Simulation summary

With ωB97M-V/C-PCM//B3LYP-D4, we obtain for Ge–H bond oxidation in GeH(GeH3)2-H (Ge cluster model) by aqueous HO2⁻ (concerted oxidation with 3 additional explicit waters, etchant concentration 1 mol L⁻¹) (remark: this method missed its lab check; probably too high, as this functional overestimates saddles with a long O-O bond) a Gibbs energy of the transition state relative to the separated reactants (Ge-O forms, H-O forms, Ge-H breaks and O-O breaks, 25 °C) of 142.2 kJ/mol.

Calculations on the reaction SiH3(NiPr2) → SiH2(NiPr2)* + H* (SiH3(NiPr2) = (diisopropylamino)silane) at a full inhibitor layer of butanethiol (bound by BuSH → C4H9S* + ½ H2; 5.7 per nm²), less one molecule per cell, on clean Ru(0001) (10 Pa gas pressure, 1.57 nm² cell) with transition-state theory on r2SCAN+rVV10 (remark: not checked against measurements; from a constrained structure, not a true saddle; the top may be a constrained point on the way into the layer; with estimated vibrations) yield a Arrhenius activation energy of the reaction from the adsorbed state (250 °C) of 0.98 eV, a log10 of the prefactor of the reaction from the adsorbed state in s⁻¹ (250 °C) of 12.1, a log10 of the rate constant of the reaction from the adsorbed state in s⁻¹ (250 °C) of 2.7 and a log10 of the reaction probability per collision (250 °C) of -10.9.